When the reaction AlMe3 → AlMe2* + Me* (AlMe3 = trimethylaluminium) at a full inhibitor layer of (dimethylamino)trimethylsilane (bound by SiMe3(NMe2) → SiC5H14N* + ½ H2; 2.0 per nm²), less one molecule per cell, on bare W(110) (1.48 nm² cell) is calculated with r2SCAN+rVV10 (remark: not checked against measurements), the E_TS relative to the separated reactants is -2.07 eV, the E_a from the adsorbed state is 0.14 eV and the energy change of reaction from isolated reactants to adsorbed products is -2.68 eV. We ran optB88-vdW//r2SCAN+rVV10 on the reaction Mo(CO)6 → MoC6O6(NH2)* (in which the surface's Si-N bond parts, with what it took from the surface in brackets) at a full inhibitor layer of 2,2,6,6-tetramethyl-3,5-heptanedione (enol) (bound by Hthd + NH2* → C11H19O2* + NH3; 1.7 per nm²), less one molecule per cell, on amorphous Si3N4 with 4.3 NH2 and 4.3 NH per 100 Å² of surface (1.16 nm² supercell) (remark: not checked against measurements; its edge-sharing tetrahedra may be unusually reactive; one patch of a glass that a learned potential made; the reference layer relaxed to a lower form; the slab has a lower form) and found that its E_TS relative to the separated reactants is 0.73 eV, its E_a from the adsorbed state is 1.57 eV, its change in transition-state energy on inhibition, inhibited minus uninhibited, most favourable site on each surface is -0.18 eV and its energy change of reaction from isolated reactants to adsorbed products is -0.65 eV. When the reaction Ru(EtCp)(dmpd) → Ru(EtCp)* + dmpd* (Ru(EtCp)(dmpd) = (2,4-dimethylpentadienyl)(ethylcyclopentadienyl)ruthenium) at a full inhibitor layer of butylphosphonic acid (bound by BuPO3H2 → PC4H10O3* + ½ H2; 5.6 per nm²) on bare (100) face of TiN (1.78 nm² supercell) is calculated with r2SCAN+rVV10 (remark: not checked against measurements; a structure isn't fully relaxed; a surface atom is drawn up, over an unknown barrier; from a constrained structure, not a true saddle; its electronic state is in doubt), the E_TS relative to the separated reactants is 10.53 eV, the E_a from the adsorbed state is 11.00 eV and the change in transition-state energy on inhibition, inhibited minus uninhibited, most favourable site on each surface is 10.45 eV. We ran r2SCAN+rVV10 on the reaction [C4H7O]* + Ru(EtCp)2 → EtCp* + [C4H7O]Ru(EtCp)* (Ru(EtCp)2 = bis(ethylcyclopentadienyl)ruthenium) at a full inhibitor layer of butanal (bound by butanal → C4H7O* + ½ H2; 5.9 per nm²) on bare Mo(110) (1.54 nm² cell) (remark: not checked against measurements; from a constrained structure, not a true saddle) and found that its E_TS relative to the separated reactants is 7.99 eV and its E_a from the adsorbed state is 8.61 eV.